Crystal & Case & Functional & Remark & Result \\
\hline
the reaction Ru(CH2CHCHCH)* → Ru* + CH2CHCHCH* on Ru(10-15) & - & harmonic transition-state theory on optB88-vdW//rev-vdW-DF2 & the same calculation in rev-vdW-DF2 missed its lab check on barriers & log10 k_fwd (s⁻¹) at 200 °C 7.7; log10 k_fwd (s⁻¹) at 300 °C 8.6; log10 k_fwd (s⁻¹) at 400 °C 9.2; log10 of the reverse rate constant in s⁻¹ at 300 °C, per site at unit coverages 12.3 \\
dissociation of adsorbed CHF2 into adsorbed CF2 and H on Rh(111) & - & harmonic transition-state theory on RPBE//rev-vdW-DF2 & - & log10 k_fwd (s⁻¹) at 200 °C 8.0; log10 k_fwd (s⁻¹) at 300 °C 8.7; log10 k_fwd (s⁻¹) at 400 °C 9.2; log10 of the reverse rate constant in s⁻¹ at 300 °C, per site at unit coverages 6.3 \\
bond-breaking step MoO2Br2* → MoOBr2* + O* on hydrogen-precovered molybdenum (110), 10.7 H nm⁻² & simulation cell of 1.12 nm² in the surface plane & harmonic transition-state theory on rev-vdW-DF2 & this method missed its lab check on clean surfaces' barriers; it may split as it lands; the layer rearranges into a higher form than its reference, and a lower one may exist; may be too fast, as any rise to the separated fragments isn't counted & log10 k_fwd (s⁻¹) at 200 °C 7.9; log10 k_fwd (s⁻¹) at 300 °C 8.7; log10 k_fwd (s⁻¹) at 400 °C 9.3 \\
formation of CH3C* and an adsorbed hydrogen atom from CH3CH* on silicon-terminated C49-type TiSi2(021) (Miller indices for a < c < b) & - & harmonic transition-state theory on optB88-vdW//rev-vdW-DF2 & the same calculation in rev-vdW-DF2 missed its lab check on barriers & log10 k_fwd (s⁻¹) at 200 °C 6.5; log10 k_fwd (s⁻¹) at 300 °C 7.6; log10 k_fwd (s⁻¹) at 400 °C 8.4; log10 of the reverse rate constant in s⁻¹ at 300 °C, per site at unit coverages 4.2 \\
formation of cyclo[CCH(O)CH2CH2CHCHCH2CH2]* and H* from cyclo[CH(O)CH2CH2CHCHCH2CH2CH]* on the Ir(111) facet & - & harmonic transition-state theory on optB88-vdW//rev-vdW-DF2 & the same calculation in rev-vdW-DF2 missed its lab check on barriers & log10 k_fwd (s⁻¹) at 200 °C 11.1; log10 k_fwd (s⁻¹) at 300 °C 11.5; log10 k_fwd (s⁻¹) at 400 °C 11.8; log10 of the reverse rate constant in s⁻¹ at 300 °C, per site at unit coverages 7.0 \\
cleavage of hydrogen from surface-bound AlHF2, with AlF2 and H both staying adsorbed, on Al3Ti(110) terminated by aluminum & - & harmonic transition-state theory on optB88-vdW//rev-vdW-DF2 & the same calculation in rev-vdW-DF2 missed its lab check on barriers & log10 k_fwd (s⁻¹) at 200 °C 9.3; log10 k_fwd (s⁻¹) at 300 °C 10.1; log10 k_fwd (s⁻¹) at 400 °C 10.6; log10 of the reverse rate constant in s⁻¹ at 300 °C, per site at unit coverages 10.8; log₁₀ of the surface reaction probability per collision from the gas phase at 300 °C 0.0 \\